Simulation summary

| Formula | Symmetry | Case | Method | Remark | Result |
|---|---|---|---|---|---|
| rhombohedral BaTiO3 | R3m | uniaxially strained by +0.75% along [11-20] | optB88-vdW | - | strain energy per atom 0.210 meV per atom; axial stress under uniaxial loading (tensile positive) 0.620 GPa |
| delta-Pd2Al3 | - | biaxially strained by +2% in the (11-20) plane | HSE | doubtful | strain energy per atom 9.793 meV per atom |
| Al1 H1 P1 Rb1 | P63mc | biaxially strained by -3% in the (0001) plane | GGA-PBEsol | - | strain energy per atom 13.56 meV per atom; half-trace of the in-plane stress tensor (compression negative) -3.499 GPa |
| Ga1 In2 P3 | I-4m2 | biaxially strained by -2.25% in the (001) plane | mBEEF | - | strain energy per atom 9.166 meV per atom; half-trace of the in-plane stress tensor (compression negative) -3.065 GPa |
| half-Heusler ScPtSb | - | biaxially strained by -3% in the (110) plane | SCAN+rVV10 | - | strain energy per atom 32.70 meV per atom; half-trace of the in-plane stress tensor (compression negative) -8.676 GPa |
| Mg3 S3 Se2 Zn2 | R3m | uniaxially strained by -2.25% along [1-100] | r²SCAN | - | strain energy per atom 2.421 meV per atom; axial stress under uniaxial loading (tensile positive) -1.480 GPa |
| β-PbO2 | P42/mnm | uniaxially strained by +0.75% along [100] | DFT-LDA | doubtful: the cells may differ in a second way, such as a distortion that only some of them made, so their differences needn't come from the stated change | strain energy per atom -0.886 meV per atom; axial stress under uniaxial loading (tensile positive) 0.314 GPa |
| Pb3 Se4 Sn1 | R-3m | -3% biaxial strain parallel to (0001), zero out-of-plane strain | GGA-PBEsol | - | strain energy per atom 19.90 meV per atom; half-trace of the in-plane stress tensor (compression negative) -4.063 GPa |
| ilmenite-type MgGeO3 | R-3 | -0.5% uniaxial strain along [0001] | PET-OMat-S (machine-learned potential) | - | strain energy per atom 0.182 meV per atom; axial stress under uniaxial loading (tensile positive) -1.174 GPa |
| stannite-type Cu2CdSiTe4 | - | +3% biaxial strain parallel to (110), zero out-of-plane strain | SevenNet-l3i5+D3(BJ) (machine-learned potential) | - | strain energy per atom 17.88 meV per atom; half-trace of the in-plane stress tensor (compression negative) 3.232 GPa |
| β-PtO2 | Pnnm | -4.5% uniaxial strain along [001], other dimensions held | SG4 | - | strain energy per atom 33.19 meV per atom; axial stress under uniaxial loading (tensile positive) -21.93 GPa |
| Ge3 Si1 | R3m | biaxially strained by +1.5% in the (0001) plane | GGA-PBEsol | - | strain energy per atom 5.393 meV per atom; half-trace of the in-plane stress tensor (compression negative) 2.542 GPa |
| Na2 S2 Se2 Si1 Zn1 | Fmm2 | biaxially strained by +1.2% in the (010) plane | DFT-LDA | - | strain energy per atom 2.079 meV per atom; half-trace of the in-plane stress tensor (compression negative) 1.183 GPa |
| Cd4 Se5 Sn1 | I-4 | biaxially strained by +1% in the (001) plane | PET-MAD-S 1.6 (machine-learned potential) | - | strain energy per atom 0.550 meV per atom; half-trace of the in-plane stress tensor (compression negative) 0.277 GPa |
| sphalerite ZnTe | - | biaxially strained by -1% in the (001) plane | r²SCAN | - | strain energy per atom 1.250 meV per atom; half-trace of the in-plane stress tensor (compression negative) -0.709 GPa |
| Al3 As2 In1 P2 | P-4m2 | uniaxial [110] strain of +2%, laterally clamped | GFN1-xTB (tight binding) | - | strain energy per atom 2.497 meV per atom; axial stress under uniaxial loading (tensile positive) 1.749 GPa |